{"compound": "Ti diffusion along the Σ3 (112)[1-10] symmetric tilt grain boundary in bcc Mo", "method": "r²SCAN", "remark": "this method missed its lab check", "solute segregation energy from the preferred site in bulk molybdenum (negative for binding) [eV]": 0.12}